The reaction Ru(tmm)(CO)3 → Ru(tmm)(CO)2* + CO* (Ru(tmm)(CO)3 = tricarbonyl(trimethylenemethane)ruthenium) at a full inhibitor layer of butylphosphonic acid (bound by BuPO3H2 → PC4H10O3* + ½ H2; 5.4 per nm²) on bare Cu(111) slab (supercell area 1.48 nm², p_gas = 10 Pa) was studied in transition-state theory on r²SCAN+rVV10 (remark: not checked against measurements; a higher saddle may lie on the way; a surface atom is drawn up, over an unknown barrier; an unconfirmed saddle; the inhibitors move aside, over an unknown barrier; with estimated vibrations), where its log10 of the prefactor of the reaction from the adsorbed state in s⁻¹ (250 °C) equals 12.6 and its log10 of the rate constant of the reaction from the adsorbed state in s⁻¹ (250 °C) equals -19.2. Within rev-vdW-DF2//r²SCAN+rVV10, the reaction Ru(acac)3 → Ru(acac)2* + acac* (Ru(acac)3 = tris(acetylacetonato)ruthenium) on bare Co(0001) slab (in-plane cell area 1.47 nm²) (remark: not checked against measurements) is found to have a reaction energy (from the separated reactants to the adsorbed products, with the surface annealed) of -2.81 eV. Within transition-state theory on ωB97M-V//r²SCAN+rVV10, the reaction O-[C3H9Si]* + Hf(NMe2)4 → O-Hf(NMe2)3* + [C3H9Si]NMe2 (Hf(NMe2)4 = tetrakis(dimethylamido)hafnium) at a full inhibitor layer of (dimethylamino)trimethylsilane (bound by SiMe3(NMe2) + H* → SiC3H9* + C2H7N; 3.4 per nm²) on Si(100)-(2×1), with one OH and one H on each dimer, and every OH on the same side of the row (1.18 nm² cell, gas at 10 Pa) (remark: not checked against measurements; from a constrained structure, not a true saddle; the final products' energy is unknown; with estimated vibrations) is found to have a log10 of the net rate per site in s⁻¹, ignoring competing reactions (150 °C) of -46.1, a log10 of the net rate per site in s⁻¹, ignoring competing reactions (250 °C) of -38.3 and a log10 of the net rate per site in s⁻¹, ignoring competing reactions (350 °C) of -33.0. The reaction Ru(tmm)(CO)3 → RuC6H6O2* + CO* (Ru(tmm)(CO)3 = tricarbonyl(trimethylenemethane)ruthenium) at a full inhibitor layer of (dimethylamino)trimethylsilane (bound by SiMe3(NMe2) → SiC3H9* + C2H6N*; 1.1 per nm²), less one molecule per cell, on Mo(110), with half a layer of O in threefold hollows (2×1) (1.82 nm² cell, gas at 10 Pa) was studied in transition-state theory on optB88-vdW//r²SCAN+rVV10 (remark: not checked against measurements; from a constrained structure, not a true saddle; with estimated vibrations), where its log10 of the rate constant of the reaction from the adsorbed state in s⁻¹ (250 °C) equals 10.8. The reaction Mo(CO)6 → Mo(CO)5* + CO* at a full inhibitor layer of iodoethane (bound by EtI → C2H5* + I*; 1.7 per nm²) on bare TiN(100) (1.78 nm² cell) was studied in r²SCAN+rVV10 (remark: not checked against measurements; the inhibitors move aside, over an unknown barrier), where its transition-state energy (relative to the separated reactants) equals -0.45 eV and its shift of the transition-state energy by the inhibitor (inhibited less uninhibited surface, each at its best site) equals 0.64 eV. The reaction CH3O3S* + H2O → MeSO3H + OH* at a full inhibitor layer of methanesulfonic acid (bound by MeSO3H → CH3SO3* + ½ H2; 5.7 per nm²) on bare Ru(0001) slab (in-plane cell area 1.57 nm²) was studied in r²SCAN+rVV10 (remark: this method missed its lab check on layers' densities and losses; the reference surface relaxed to a lower form), where its reaction energy (from the separated reactants to the adsorbed products) equals 0.18 eV, its reaction energy (from the separated reactants to the separated products) equals 1.33 eV and its desorption energy of the gaseous product equals 1.16 eV. Within rev-vdW-DF2//r²SCAN+rVV10, the reaction [C6H5N]H* + SiH3(NiPr2) → [C6H5N]SiH3* + HNiPr2 (SiH3(NiPr2) = (diisopropylamino)silane) at a full inhibitor layer of aniline (bound by aniline → C6H6N* + ½ H2; 2.7 per nm²) on bare W(110) slab (in-plane cell area 1.48 nm²) (remark: not checked against measurements; an unconfirmed saddle; other bonds change too; the true top may be higher) is found to have a transition-state energy (relative to the separated reactants) of -0.91 eV and an activation barrier (from the adsorbed state) of 0.59 eV. Bis(ethylcyclopentadienyl)ruthenium adsorbed on aminated (001) surface of monoclinic HfO₂ with bridging NH₂ and OH densities of 3.8 and 3.8 nm⁻², respectively (in-plane cell area 1.06 nm²) was studied in transition-state theory on optB88-vdW//r²SCAN+rVV10 (remark: not checked against measurements; crowded by its periodic images; the slab has a lower form), where its Arrhenius activation energy of molecular desorption (250 °C) equals 1.01 eV, its log10 of the rate constant of molecular desorption in s⁻¹ (150 °C) equals 5.8, its log10 of the rate constant of molecular desorption in s⁻¹ (250 °C) equals 8.1, its log10 of the rate constant of molecular desorption in s⁻¹ (350 °C) equals 9.7 and its log10 of the rate constant of molecular desorption in s⁻¹ (450 °C) equals 10.8. Within transition-state theory on r²SCAN+rVV10, the reaction O-H* + Ru(tmm)(CO)3 → O-Ru(CO)3(tmm·H)* (Ru(tmm)(CO)3 = tricarbonyl(trimethylenemethane)ruthenium) on GaN(0001) with 0.75 ML OH + 0.25 ML H₂O on the surface Ga atoms (supercell area 1.05 nm², p_gas = 10 Pa) (remark: this method missed its lab check on sticking probabilities; includes a surface proton's move; other bonds change too; the polar slab has an unscreened field; the product can fall back, so it assumes a further step that takes 1 s; the slab has a lower form; with estimated vibrations) is found to have a log10 of the net rate per site in s⁻¹, ignoring competing reactions (150 °C) of -14.1, a log10 of the net rate per site in s⁻¹, ignoring competing reactions (250 °C) of -14.1, a log10 of the net rate per site in s⁻¹, ignoring competing reactions (350 °C) of -14.1 and a log10 of the net rate per site in s⁻¹, ignoring competing reactions (450 °C) of -14.1. Within rev-vdW-DF2//r²SCAN+rVV10, the reaction acetone → acetone* (bound by its C and its O, with one of the surface's OH pulled off it and onto the C in the product's settled form) on amorphous Al2O3 with 7.2 OH per nm² (1.11 nm² cell) (remark: r2SCAN+rVV10 missed its lab check on barriers; a lower path may exist; includes a surface proton's move; one patch of a glass that a learned potential made; the slab has a lower form) is found to have an activation barrier (from the adsorbed state) of 1.11 eV. The reaction O-H* + RuCpEt(CO)2 → O-RuEt(CO)2* + CpH (RuCpEt(CO)2 = dicarbonyl(cyclopentadienyl)(ethyl)ruthenium) at a full inhibitor layer of acetic acid (bound by AcOH + OH* → C2H3O2* + H2O; 3.4 per nm²), less one molecule per cell, on OH-terminated amorphous SiO₂ (4.1 OH nm⁻²) (supercell area 1.45 nm², p_gas = 10 Pa) was studied in transition-state theory on HSE06-D3(BJ)//r²SCAN+rVV10 (remark: not checked against measurements; one patch of a glass that a learned potential made; the slab has a lower form; with estimated vibrations), where its log10 of the net rate per site in s⁻¹, ignoring competing reactions (150 °C) equals -11.4, its log10 of the net rate per site in s⁻¹, ignoring competing reactions (250 °C) equals -9.5 and its log10 of the net rate per site in s⁻¹, ignoring competing reactions (350 °C) equals -8.2. Within optB88-vdW//r²SCAN+rVV10, the reaction [C6H5N]H* + MoO2Cl2 → [C6H5N]MoOCl2(OH)* at a full inhibitor layer of aniline (bound by aniline → C6H6N* + H*; 3.6 per nm²) on unpassivated (111)-oriented CoSi₂ with a terminal Si-Co-Si trilayer (in-plane cell area 1.10 nm²) (remark: not checked against measurements) is found to have a reaction energy (from the separated reactants to the adsorbed products) of -0.46 eV.